Computed values

Within DFT (r2SCAN), BaMg2InSn (P4/nmm, #129) is found to have an electrons per atom (filled shells, Sn 5s) of 1.7, a band centre from the Fermi level (filled shells, Sn 5s) of -7.19 eV, an electrons per atom (filled shells, Sn 5p) of 4.4 and a band centre from the Fermi level (filled shells, Sn 5p) of -1.71 eV.
Co2Ni4Zn (C2/m) was studied in DFT (r2SCAN), where its elastic constant (C11) equals 332 GPa, its elastic constant (C12) equals 176 GPa, its elastic constant (C13) equals 109 GPa, its elastic constant (C22) equals 267 GPa, its elastic constant (C23) equals 159 GPa and its elastic constant (C33) equals 326 GPa.